Crystal, Symmetry, System, Theory, Result
Ti₅Co₃, P4/mmm, "Ti-site W (W_Ti) (site 1 of 3), 1 out of 20", r²SCAN, "near-Fermi-level density of states (DOS, window half-width ≈ 0.4 eV) 0.780 states/eV per atom; spin polarization around the Fermi energy 19.41 %; largest atomic spin magnetic moment 1.439 μB"
Ag₃ZnAl₆, P3̄m1, "neutral Ag-on-Zn antisite defect (Ag_Zn), periodic cell with 40 atoms", r²SCAN+rVV10, "near-Fermi-level density of states (DOS, window half-width ≈ 0.4 eV) 0.299 states/eV per atom"
Co₄Pt₅Zn, P4/mmm, "Pt-site Fe (Fe_Pt) (site 1 of 3), 20% Fe substitution", LDA, "near-Fermi-level density of states (DOS, window half-width ≈ 0.4 eV) 1.071 states/eV per atom; spin polarization around the Fermi energy -39.69 %; total magnetization of the cell 10.52 μB; largest atomic spin magnetic moment 2.535 μB"
Y₄Rh₃Au, P4/mmm, "neutral Y-on-Rh antisite defect (Y_Rh) (site 2 of 2), periodic cell with 32 atoms", optB88-vdW, "near-Fermi-level density of states (DOS, window half-width ≈ 0.4 eV) 0.655 states/eV per atom"
C15 TiCo₂, Fd3̄m, "Ti-site Zn (Zn_Ti), 1 out of 8", PBEsol, "near-Fermi-level density of states (DOS, window half-width ≈ 0.4 eV) 1.389 states/eV per atom"
SrTiIr, P4/nmm, "Ti-site vanadium, 1 out of 8", LDA, "near-Fermi-level density of states (DOS, window half-width ≈ 0.4 eV) 0.933 states/eV per atom"
Cs₂TaBr₆, Fm3̄m, "neutral missing Ta atom (V_Ta), periodic cell with 36 atoms", PBEsol, "near-Fermi-level density of states (DOS, window half-width ≈ 0.4 eV) 0.540 states/eV per atom"
SrCaMg4Ag2, Pmm2, -, MS1, "near-Fermi-level density of states (DOS, window half-width ≈ 0.4 eV) 0.585 states/eV per atom"
K₂BaTa₃O₉, P3̄m1, "Ta-site Zr (Zr_Ta) (site 2 of 2), 1 out of 6", LDA, "near-Fermi-level density of states (DOS, window half-width ≈ 0.4 eV) 0.117 states/eV per atom"
TiMo5Pt2, P-4m2, "W substituting for Ti, 1 in 4", HSE06, "near-Fermi-level density of states (DOS, window half-width ≈ 0.4 eV) 0.774 states/eV per atom"
Ce₃TiSb₅, P6₃/mcm, "Sb-site In (In_Sb) (8-fold site), 1 out of 20", PBEsol, "near-Fermi-level density of states (DOS, window half-width ≈ 0.4 eV) 2.710 states/eV per atom; spin polarization around the Fermi energy 46.11 %; total magnetization of the cell 7.489 μB; largest atomic spin magnetic moment 0.592 μB"
ordered AlP₀.₅As₀.₅, R3̄m, "neutral missing As atom (V_As), periodic cell with 32 atoms", rMS-RPBEl, "near-Fermi-level density of states (DOS, window half-width ≈ 0.4 eV) 0.213 states/eV per atom"
Y₄Au₃Zn, P4/mmm, "neutral missing Zn atom (V_Zn), periodic cell with 32 atoms", LDA, "near-Fermi-level density of states (DOS, window half-width ≈ 0.4 eV) 0.774 states/eV per atom"
Sr₃Mg₂, P4/mbm, "Sr-site Ba (Ba_Sr) (4-fold site), 1 out of 18", HSEsol, "near-Fermi-level density of states (DOS, window half-width ≈ 0.4 eV) 0.829 states/eV per atom"
MgTi₂Pt₂, P4/mbm, -, r²SCAN+SOC, "near-Fermi-level density of states (DOS, window half-width ≈ 0.4 eV) 0.627 states/eV per atom"
Pt₂Si, P31m, -, mBEEF, "near-Fermi-level density of states (DOS, window half-width ≈ 0.4 eV) 0.185 states/eV per atom"